A 2D form of AsCrSe4 (under an in-plane biaxial strain of -3%) was studied in PBEsol, where its electronic DOS in a window of about ±0.2 eV centered on the Fermi energy equals 0.464 states/eV per atom, its spin polarisation near the Fermi level equals 38.81 %, its maximum local spin moment equals 2.314 μB, its ΔE vs. the undeformed cell equals 20.40 meV per atom and its average in-plane stress (tensile positive) equals -3.183 N/m.
Within WC, body-centered cubic Ir is found to have an electronic DOS in a window of about ±0.2 eV centered on the Fermi energy of 1.809 states/eV per atom, an average electron speed at the Fermi level of 3.776 10⁵ m/s, a spin polarisation near the Fermi level of -14.63 % and a maximum local spin moment of 0.477 μB.
CdZn (#227) was studied in PBEsol, where its electronic DOS in a window of about ±0.2 eV centered on the Fermi energy equals 0.359 states/eV per atom and its average electron speed at the Fermi level equals 15.06 10⁵ m/s.
Within TPSS, HPZn2 (#187) (at 6 GPa) is found to have an electronic DOS in a window of about ±0.2 eV centered on the Fermi energy of 0.042 states/eV per atom.
Within PBEsol, NbO4Ti (#65) (ε_biax = -2% in the (100) plane) is found to have an electronic DOS in a window of about ±0.2 eV centered on the Fermi energy of 0.514 states/eV per atom, a ΔE vs. the undeformed cell of 17.17 meV per atom and an average in-plane stress (tensile positive) of -13.02 GPa.
Within PBE+rVV10L, CHf4Sb4 (#139) is found to have an electronic DOS in a window of about ±0.2 eV centered on the Fermi energy of 0.884 states/eV per atom.
Within r2SCAN, CSi (#51) is found to have an electronic DOS in a window of about ±0.2 eV centered on the Fermi energy of 0.193 states/eV per atom and an average electron speed at the Fermi level of 8.357 10⁵ m/s.
Fe3Li (#221) was studied in PBEsol, where its electronic DOS in a window of about ±0.2 eV centered on the Fermi energy equals 0.739 states/eV per atom, its average electron speed at the Fermi level equals 3.269 10⁵ m/s, its spin polarisation near the Fermi level equals 13.12 %, its GH equals 60.50 GPa, its E_Hill equals 159.7 GPa and its elastic stiffness c11 equals 175.0 GPa.